Computed values

With DFT (r2SCAN), we obtain for Sb_In at the (10-10) IDB* inversion domain boundary in hexagonal InN (space group P63mc) (charge 0) a Bader charge of Sb (on the site nearest the fault plane) of 2.21 e, a distance from Sb to its nearest atom (on the site nearest the fault plane) of 2.033 Å, a Bader charge of Sb (far from the fault) of 2.23 e, a distance from Sb to its nearest atom (far from the fault) of 2.034 Å and a relaxation volume (far from the fault) of 4.8 Å³.
With DFT (r2SCAN), we obtain for interstitial Sb in amorphous AlN (charge +2, mean over cells' lowest sites) (remark: a learned potential made the glass) a Bader charge of Sb of 0.87 e and a net spin moment of 1 μB.
Calculations on Sb migration by the vacancy mechanism in TiC (space group Fm-3m) (on Ti's site, paired with a vacancy of Ti) with DFT (r2SCAN) yield a Bader charge of Sb (at the transition state) of 0.85 e, a magnetic moment of Sb (at the transition state) of 0 μB, a relaxation volume (at the transition state) of 11.1 Å³, a shortest Sb-C distance (at the transition state) of 2.13 Å and a shortest Sb-Ti distance (at the transition state) of 2.61 Å.
Calculations on a Sb atom occupying an Ir lattice site in orthorhombic IrSi (space group Pnma) with DFT (r2SCAN) yield a Bader charge of Sb of 0.48 e, a magnetic moment of Sb of 0 μB, a relaxation volume of 12.3 Å³, a shortest Sb-Si distance of 2.65 Å and a shortest Sb-Ir distance of 2.67 Å.
With DFT (r2SCAN), we obtain for migration of the Sb interstitial in cubic NiSi2 (space group Fm-3m) a Bader charge of Sb (at the transition state) of 0.04 e, a magnetic moment of Sb (at the transition state) of 0 μB, a relaxation volume (at the transition state) of 39.0 Å³, a shortest Sb-Ni distance (at the transition state) of 2.31 Å and a shortest Sb-Si distance (at the transition state) of 2.49 Å.
With DFT (r2SCAN), we obtain for a Sb atom occupying an Al lattice site in cubic Al3Sc (space group Pm-3m) a Bader charge of Sb of -1.59 e, a magnetic moment of Sb of 0 μB, a shortest Sb-Sc distance of 2.89 Å and a shortest Sb-Al distance of 2.99 Å.
With r2SCAN on r2SCAN+rVV10 geometries, we obtain for a Sb atom (in Cl2Sb; bonded to 2 Cl, and to O of the surface) of the adsorbed product of the step O-H* + SbCl3 → O-SbCl2* + HCl on (0001)-oriented α-Al2O3 with its surface hydroxylated to 15.3 bridging OH per nm² (coverage 0.73 per nm²) (remark: the product may have lower forms; less sure, as electrons probably drifted into a level that the hole pulls down) a Bader charge of Sb (with the core hole, counting its charge) of 2.03 e and an adsorbate's gain of Bader electrons with the core hole (which overstates the charge transfer) of 0.35.